{"compound": "(001)-oriented monoclinic HfO2 with an aminated surface of 3.8 NH2 bridges and 3.8 OH bridges per nm²", "system": "reaction MoF6 → MoF5* + F*, 1.06 nm² cell, gas at 10 Pa", "method": "transition-state theory on optB88-vdW//r2SCAN+rVV10", "remark": "r2SCAN+rVV10 missed its lab check on sticking probabilities; includes a surface proton's move; other bonds change too; the slab has a lower form", "Arrhenius activation energy for reaction from the adsorbed state (250 °C) [eV]": 0.27, "log10 of the first-order rate constant for reaction of the adsorbed species, in s⁻¹, at 250 °C": 10.2, "log₁₀ of the forward reaction rate per surface site (s⁻¹) at 250 °C, back reaction ignored": 4.2}
{"compound": "clean (111) surface of copper", "system": "reaction [C6H6N]* + SiH(NMe2)3 → NMe2* + [C6H6N]SiH(NMe2)2 (SiH(NMe2)3 = tris(dimethylamino)silane) at a full inhibitor layer of aniline (bound by aniline → C6H6N* + ½ H2; 5.4 per nm²), 1.48 nm² cell, gas at 10 Pa", "method": "transition-state theory on optB88-vdW//r2SCAN+rVV10", "remark": "not checked against measurements; a higher saddle may lie on the way; a surface atom is drawn up, over an unknown barrier; an inhibitor lifts off the surface, over an unknown barrier; from a constrained structure, not a true saddle; with estimated vibrations", "Arrhenius activation energy for reaction from the adsorbed state (250 °C) [eV]": 1.78, "log10 of the first-order rate constant for reaction of the adsorbed species, in s⁻¹, at 250 °C": -5.0, "log kb (base 10, backward reaction, s⁻¹) at 250 °C": 6.5, "decadic logarithm of the reaction probability per incident molecule at 250 °C": -18.5}
{"compound": "bare W(110)", "system": "reaction C6H5* + H2 → C6H6 + H* at a full inhibitor layer of C6H6 (bound by C6H6 → C6H5* + ½ H2; 2.7 per nm²), 1.48 nm² cell, gas at 10 Pa", "method": "transition-state theory on optB88-vdW//r2SCAN+rVV10", "remark": "r2SCAN+rVV10 missed its lab check on layers' densities and losses; a lower path may exist; the saddle may be that of another motion", "Arrhenius activation energy for reaction from the adsorbed state (250 °C) [eV]": 0.57, "log10 of the first-order rate constant for reaction of the adsorbed species, in s⁻¹, at 250 °C": 5.7, "log kb (base 10, backward reaction, s⁻¹) at 250 °C": 1.0, "decadic logarithm of the reaction probability per incident molecule at 250 °C": -9.8}
{"compound": "amorphous MoO3 with 4.1 OH per nm² (a model of molybdenum's native oxide)", "system": "reaction Ru(EtCp)2 → C14H17Ru* + H* (by C-H scission; Ru(EtCp)2 = bis(ethylcyclopentadienyl)ruthenium) at a full inhibitor layer of aniline (bound by aniline + OH* → C6H6N* + H2O; 2.7 per nm²), 1.46 nm² cell, gas at 10 Pa", "method": "transition-state theory on rev-vdW-DF2//r2SCAN+rVV10", "remark": "not checked against measurements; from a constrained structure, not a true saddle; one patch of a glass that a learned potential made; with estimated vibrations", "Arrhenius activation energy for reaction from the adsorbed state (250 °C) [eV]": 1.53, "log10 of the first-order rate constant for reaction of the adsorbed species, in s⁻¹, at 250 °C": -1.1, "log kb (base 10, backward reaction, s⁻¹) at 250 °C": 3.3, "log₁₀ of the forward reaction rate per surface site (s⁻¹) at 250 °C, back reaction ignored": -8.4}
{"compound": "clean (0001) surface of ruthenium", "system": "reaction C4H11O3Si* + H2 → Si(nBu)(OH)3 + H* at a full inhibitor layer of butyltrihydroxysilane (bound by Si(nBu)(OH)3 → SiC4H11O3* + ½ H2; 5.1 per nm²), 1.57 nm² cell, gas at 10 Pa", "method": "transition-state theory on r2SCAN+rVV10", "remark": "this method missed its lab check on layers' densities and losses", "Arrhenius activation energy for reaction from the adsorbed state (250 °C) [eV]": 0.60, "log10 A (s⁻¹), reaction from the adsorbed state, 250 °C": 12.9, "log10 of the first-order rate constant for reaction of the adsorbed species, in s⁻¹, at 250 °C": 7.1, "decadic logarithm of the reaction probability per incident molecule at 250 °C": -11.5}
{"compound": "amorphous Al2O3 with 7.2 OH per nm², carrying the product of O-H* + MoCp2H2 → O-MoH2(C5H5)* + CpH", "system": "reaction MoH2(C5H5)* + H2 → MoH3(C5H5)* + H* (with that H on an atom that held the fragment), 1.11 nm² cell, gas at 10 Pa", "method": "transition-state theory on rev-vdW-DF2//r2SCAN+rVV10", "remark": "not checked against measurements; one patch of a glass that a learned potential made; the slab has a lower form", "Arrhenius activation energy for reaction from the adsorbed state (250 °C) [eV]": 1.11, "log10 of the first-order rate constant for reaction of the adsorbed species, in s⁻¹, at 250 °C": -0.5, "log kb (base 10, backward reaction, s⁻¹) at 250 °C": 9.5, "log₁₀ of the forward reaction rate per surface site (s⁻¹) at 250 °C, back reaction ignored": -7.9}
{"compound": "amorphous SiO2 surface with an OH density of 4.1 nm⁻²", "system": "reaction [C8H17O3P]H* + MoO2Cl2 → [C8H17O3P]MoO2Cl* + HCl at a full inhibitor layer of octylphosphonic acid (bound by OctPO3H2 + OH* → PC8H18O3* + H2O; 4.1 per nm²), 1.45 nm² cell, gas at 10 Pa", "method": "transition-state theory on ωB97M-V//r2SCAN+rVV10", "remark": "not checked against measurements; an unconfirmed saddle; one patch of a glass that a learned potential made; the slab has a lower form; with estimated vibrations", "Arrhenius activation energy for reaction from the adsorbed state (400 °C) [eV]": 0.70, "log10 of the first-order rate constant for reaction of the adsorbed species, in s⁻¹, at 400 °C": 6.3, "decadic logarithm of the reaction probability per incident molecule at 400 °C": -7.3}
{"compound": "clean (001) surface of C54-type TiSi2", "system": "reaction C6H9* + H2O → hexyne + OH* at a full inhibitor layer of 3-hexyne (bound by hexyne → C6H9* + H*; 2.6 per nm²), 1.57 nm² cell, gas at 10 Pa", "method": "transition-state theory on rev-vdW-DF2//r2SCAN+rVV10", "remark": "r2SCAN+rVV10 missed its lab check on layers' densities and losses; the slab has a lower form; with estimated vibrations", "Arrhenius activation energy for reaction from the adsorbed state (250 °C) [eV]": 0.17, "log10 of the first-order rate constant for reaction of the adsorbed species, in s⁻¹, at 250 °C": 10.1, "log kb (base 10, backward reaction, s⁻¹) at 250 °C": 5.6, "Ea for desorption of the gaseous product (Arrhenius, 250 °C) [eV]": 1.59, "log10 of the first-order rate constant for desorption of the gaseous product in s⁻¹ at 250 °C": 4.1, "decadic logarithm of the reaction probability per incident molecule at 250 °C": -6.1}
{"compound": "amorphous WO3, OH coverage 4.1 nm⁻² (native WOx model)", "system": "reaction C2H5O* + H2 → EtOH + H* at a full inhibitor layer of ethanol (bound by EtOH + OH* → C2H5O* + H2O; 3.4 per nm²), 1.46 nm² cell, gas at 10 Pa", "method": "transition-state theory on rev-vdW-DF2//r2SCAN+rVV10", "remark": "r2SCAN+rVV10 missed its lab check on layers' densities and losses; one patch of a glass that a learned potential made", "Arrhenius activation energy for reaction from the adsorbed state (250 °C) [eV]": 1.95, "log10 of the first-order rate constant for reaction of the adsorbed species, in s⁻¹, at 250 °C": -8.6, "log kb (base 10, backward reaction, s⁻¹) at 250 °C": 6.4, "decadic logarithm of the reaction probability per incident molecule at 250 °C": -21.2}
{"compound": "clean (100)-oriented TiN surface", "system": "reaction [C2H5S]* + Ru(EtCp)2 → EtCp* + [C2H5S]Ru(EtCp) (Ru(EtCp)2 = bis(ethylcyclopentadienyl)ruthenium) at a full inhibitor layer of ethanethiol (bound by EtSH → C2H5S* + ½ H2; 5.0 per nm²), less one molecule per cell,, 1.78 nm² cell, gas at 10 Pa", "method": "transition-state theory on optB88-vdW//r2SCAN+rVV10", "remark": "not checked against measurements; from a constrained structure, not a true saddle; with estimated vibrations", "Arrhenius activation energy for reaction from the adsorbed state (250 °C) [eV]": 2.14, "log10 of the first-order rate constant for reaction of the adsorbed species, in s⁻¹, at 250 °C": -7.1, "decadic logarithm of the reaction probability per incident molecule at 250 °C": -25.2}
{"compound": "clean (0001) surface of cobalt", "system": "reaction C4H10O3P* + H2O → BuPO3H2 + OH* at a full inhibitor layer of butylphosphonic acid (bound by BuPO3H2 → PC4H10O3* + ½ H2; 5.4 per nm²), 1.47 nm² cell, gas at 10 Pa", "method": "transition-state theory on r2SCAN+rVV10", "remark": "this method missed its lab check on layers' densities and losses; a lower path may exist; a structure isn't fully relaxed", "Arrhenius activation energy for reaction from the adsorbed state (250 °C) [eV]": 0.86, "log10 A (s⁻¹), reaction from the adsorbed state, 250 °C": 13.1, "log10 of the first-order rate constant for reaction of the adsorbed species, in s⁻¹, at 250 °C": 4.8, "log kb (base 10, backward reaction, s⁻¹) at 250 °C": 7.7, "decadic logarithm of the reaction probability per incident molecule at 250 °C": -10.8}
{"compound": "clean (110) surface of molybdenum", "system": "reaction [C12H28NSi]* + Mo(CO)6 → [C12H28NSi]Mo(CO)5* + CO at a full inhibitor layer of (dimethylamino)dimethyl(octyl)silane (bound by SiMe2(nOct)(NMe2) → SiC12H28N* + ½ H2; 2.6 per nm²), 1.54 nm² cell, gas at 10 Pa", "method": "transition-state theory on r2SCAN+rVV10", "remark": "not checked against measurements; from a constrained structure, not a true saddle; with estimated vibrations", "Arrhenius activation energy for reaction from the adsorbed state (250 °C) [eV]": 1.57, "log10 of the first-order rate constant for reaction of the adsorbed species, in s⁻¹, at 250 °C": -6.1, "log kb (base 10, backward reaction, s⁻¹) at 250 °C": 4.4, "decadic logarithm of the reaction probability per incident molecule at 250 °C": -18.4}